Simulation summary

RPBE//rev-vdW-DF2 run on CH2NH* dissociation into CH2N* and H* on the Si-terminated C49-TiSi2(021) surface (a < c < b) (remark: the surface itself rearranges) finished: forward activation barrier from the adsorbed reactant = 1.01 eV
r²SCAN+rVV10//rev-vdW-DF2 run on the reaction cyclo[C(CHCH)CHCHCHCH]* → cyclo[C(CCH)CHCHCHCH]* + H* on Al/Co-terminated CoAl(110) (remark: the same calculation in rev-vdW-DF2 missed its lab check; the slab's lower magnetic state isn't used) finished: forward activation barrier from the adsorbed reactant = 0.59 eV
r²SCAN+rVV10//rev-vdW-DF2 run on SiN(C(CH3)(NCH3))(CH3)* + Cl* formation from SiClN(C(CH3)(NCH3))(CH3)* on (110)-oriented, Ru/Si-terminated RuSi in its CsCl-type phase (remark: the same calculation in rev-vdW-DF2 missed its lab check; the surface itself rearranges) finished: forward activation barrier from the adsorbed reactant = 1.08 eV
r²SCAN+rVV10//rev-vdW-DF2 run on the reaction C2* → 2 C* on Si-terminated tetragonal WSi2(112) (remark: the same calculation in rev-vdW-DF2 missed its lab check; the surface itself rearranges) finished: forward activation barrier from the adsorbed reactant = 1.99 eV
RPBE//rev-vdW-DF2 run on reaction Al(CH3CH(CH2)CH3)2(CH3)* → Al(CH3CH(CH2)CH3)(CH3)* + CH3CH(CH2)CH3* on Al-terminated γ-TiAl(110) (remark: the reactant is unbound in this method, so this means little) finished: forward activation barrier from the adsorbed reactant = 0.03 eV
RPBE//rev-vdW-DF2 run on AlH(CH3)Cl* → AlHCl* + CH3* on Al/Sc-terminated Al3Sc(111) finished: forward activation barrier from the adsorbed reactant = 0.75 eV, transition-state level on the energy profile, with the gas-phase reactant as zero = -0.27 eV
RPBE//rev-vdW-DF2 run on elementary step Cu(CH3N(CH3)CH2C(CH3)O)(ads) → Cu(ads) + CH3N(CH3)CH2C(CH3)O(ads) on the Cu(111) surface (remark: DFT didn't follow the whole path) finished: forward activation barrier from the adsorbed reactant = 1.04 eV
optB88-vdW//rev-vdW-DF2 run on elementary step CH3CH(CH3)OH* + * → CH3C(CH3)OH* + H* on Rh(111) (remark: the same calculation in rev-vdW-DF2 missed its lab check) finished: forward activation barrier from the adsorbed reactant = 0.88 eV, transition-state level on the energy profile, with the gas-phase reactant as zero = -0.02 eV
optB88-vdW//rev-vdW-DF2 run on decomposition of adsorbed SiCl3OCH(CH2N(CH3)2)(CH3) to adsorbed SiCl2OCH(CH2N(CH3)2)(CH3) and adsorbed Cl over Ni-terminated δ-Ni2Si(100) (indexed with b < a < c) (remark: the same calculation in rev-vdW-DF2 missed its lab check; it probably has a faster way to split; DFT didn't follow the whole path) finished: forward activation barrier from the adsorbed reactant = 0.35 eV, transition-state level on the energy profile, with the gas-phase reactant as zero = -1.53 eV
RPBE//rev-vdW-DF2 run on elementary step *Al(N(CH3)2)(acac) → *Al(N(CH3)2) + *acac on the Al/Rh termination of RhAl(110), acac: acetylacetonate (remark: DFT didn't follow the whole path) finished: forward activation barrier from the adsorbed reactant = 1.52 eV
rev-vdW-DF2 run on SiF3N(CH3)2(ads) → N(CH3)2(ads) + SiF3(ads) on hexagonal MoSi2(10-11) (Si termination) (remark: this method missed its lab check; the saddle is mainly another motion than the bond's breaking) finished: forward activation barrier from the adsorbed reactant = 0.52 eV, transition-state level on the energy profile, with the gas-phase reactant as zero = 0.00 eV
r²SCAN+rVV10//rev-vdW-DF2 run on reaction Ni(Cp)* → Ni* + (Cp)* on Al/Ni-terminated NiAl(110) precovered with 2.1 I per nm², slab cell with a surface area of 0.94 nm² (remark: the same calculation in rev-vdW-DF2 missed its lab check on clean surfaces' barriers; only an estimate, as no saddle converged) finished: forward activation barrier from the adsorbed reactant = 1.87 eV, reverse barrier height, Eb,rev, from products at infinite separation on the surface = 0.78 eV, transition-state energy relative to that on the clean surface, both referenced to the gas phase = -0.17 eV
RPBE//rev-vdW-DF2 run on the reaction SiI3N(C(CH3)(NCH3))(CH3)* → Me-amd* + SiI3* on Si-terminated NiSi2(111), Me-amd: N,N'-dimethylacetamidinate (remark: a lower, chelated state may have been missed; only an estimate, as no saddle converged; the reactant is unbound in this method, so this means little) finished: forward activation barrier from the adsorbed reactant = 0.06 eV
optB88-vdW//rev-vdW-DF2 run on scission of a ring bond in cyclo[C(CH2CH3)(O)CHCHCHCH]*, yielding CH3CH2C(O)CHCHCHCH*, on Ni(111) (remark: the same calculation in rev-vdW-DF2 missed its lab check) finished: forward activation barrier from the adsorbed reactant = 0.59 eV
r²SCAN+rVV10//rev-vdW-DF2 run on the reaction Si(CH3)2(OC(CH3)(CHC(CH3)(O)))* → acac* + Si(CH3)2* on Ru(0001), acac: acetylacetonate (remark: the same calculation in rev-vdW-DF2 missed its lab check) finished: forward activation barrier from the adsorbed reactant = 0.49 eV
rev-vdW-DF2 run on dissociation of adsorbed MoO(OH)Cl2 into adsorbed Mo(OH)Cl2 and O on Mo/N-terminated β-Mo2N(001) (remark: this method missed its lab check; the program warned about an electronic state) finished: forward activation barrier from the adsorbed reactant = 1.68 eV
r²SCAN+rVV10//rev-vdW-DF2 run on splitting of surface-bound Ta(CH3OH)(NH2) into surface-bound Ta(NH2) and CH3OH on the nitrogen-terminated (10-11) face of the epsilon phase of TaN (remark: the same calculation in rev-vdW-DF2 missed its lab check) finished: forward activation barrier from the adsorbed reactant = 0.75 eV
rev-vdW-DF2 run on H atom transfer from adsorbed NH2 to the Si-terminated Mo3Si(110) surface, leaving NH* (remark: this method missed its lab check) finished: forward activation barrier from the adsorbed reactant = 1.43 eV
rev-vdW-DF2 run on CoH(PF3)3* → CoH(PF3)2* + PF3* on Co/Si-terminated CoSi(100) (remark: this method missed its lab check) finished: forward activation barrier from the adsorbed reactant = 0.33 eV
r²SCAN+rVV10//rev-vdW-DF2 run on AlH3(N(CH3)3)* → AlH2(N(CH3)3)* + H* on Al-terminated RuAl(100) (remark: the same calculation in rev-vdW-DF2 missed its lab check) finished: forward activation barrier from the adsorbed reactant = 1.01 eV, transition-state level on the energy profile, with the gas-phase reactant as zero = -1.32 eV
r²SCAN+rVV10//rev-vdW-DF2 run on the reaction Al(CH3)3Br* → Al(CH3)3* + Br* on Al-terminated Al3Ta(110) (remark: the same calculation in rev-vdW-DF2 missed its lab check; only an estimate, as no saddle converged) finished: forward activation barrier from the adsorbed reactant = 0.33 eV
optB88-vdW//rev-vdW-DF2 run on the reaction CH3Cl* → CH3* + Cl* on Mo(321) (remark: the same calculation in rev-vdW-DF2 missed its lab check) finished: forward activation barrier from the adsorbed reactant = 0.15 eV, transition-state level on the energy profile, with the gas-phase reactant as zero = -0.74 eV
rev-vdW-DF2 run on reaction SiH3SiH2* → SiH3* + SiH2* on Si-terminated MnP-type RhSi(011) (axes b < a < c) (remark: this method missed its lab check; an adsorbate has partly split; the saddle has no imaginary mode on a rigid slab; the saddle is mainly another motion than the bond's breaking) finished: forward activation barrier from the adsorbed reactant = 0.46 eV
optB88-vdW//rev-vdW-DF2 run on Si2H6* → 2 SiH3* on the Si-terminated PtSi(011) surface (b < a < c) (remark: the same calculation in rev-vdW-DF2 missed its lab check) finished: forward activation barrier from the adsorbed reactant = 0.64 eV, transition-state level on the energy profile, with the gas-phase reactant as zero = 0.20 eV